hexacoordinate site on the (01-12) face of GaF3, reaction Ga* + F* + HBr(g) → GaBr* + HF(g) at a top Ga atom (originally bonded to 6 F), A = 2.01 nm² per surface cell
functional: rev-vdW-DF2//r2SCAN+rVV10
remark: not checked against measurements
reaction energy for uptake of the ligand: -0.36 eV